Calculated properties

Calculations on boron-doped silicon with a dopant concentration of 10^20 cm⁻³, grown at 1200 °C under a hydrogen partial pressure of 10^−4 bar with VASP (PBEsol with hybrid band edges) yield a base-10 logarithm of the hole concentration per cm³ of 20.00, an acceptor ionization energy of 0.0274 eV and a dopant supersaturation of 0.0277 eV.
Calculations on Si: silicon with 3 O and 1 H added, in charge state +1, structure bd7bb4 with our DFT code (PBEsol) yield a total energy change from the initial state of -0.49 eV.
With hybrid DFT (HSE06), we obtain for Pr2O2Te (I4/mmm) (remark: 4f levels left out) a theoretical minimum direct energy gap of 2.99 eV.
With DFT (r2SCAN), we obtain for EuHfP2 (R-3m) an enthalpy of formation of -1.52 eV per atom.
With VASP (PBEsol), we obtain for MoSe2 grown at 1100 °C (anion share 0.4) with As at a doping level of 10^15.8 cm⁻³ (remark: in holes, at the solubility limit) a doping limit in cm⁻³ (log10) of 19.93.
Calculations on the (11-2) KNa(N3)2 surface (C2/m) with r²SCAN+rVV10 yield an E_surf of 0.18 J/m2.
With r²SCAN+rVV10, averaged at 300 K, we obtain for BiCdO2Cl (Cmcm) an avg. m_h* of 1.46 m_e.
With r²SCAN+rVV10, we obtain for the (10-1) Ac2C2Te surface (C2/m) a vacuum work function of 2.57 eV.
With r²SCAN+rVV10, we obtain for the (111) KSiHS surface (Pnma) an E_surf of 0.51 J/m2.
With r²SCAN+rVV10, we obtain for stannite CuZn2GaSe4 (I-42m) a mass density of 5.48 g/cm3, a signed distance to the hull of all other phases (positive above) of 4 meV atom⁻¹ and a cohesive energy (E_coh) of 3.36 eV per atom.
Calculations on HgIn2Se4 (P-42m) with DFT (r2SCAN) yield a total magnetic moment per atom of 0.00 μB/atom.
Calculations on RaBaPt2Si2 (P21) with DFT (r2SCAN) yield a theoretical bandgap of 0.00 eV.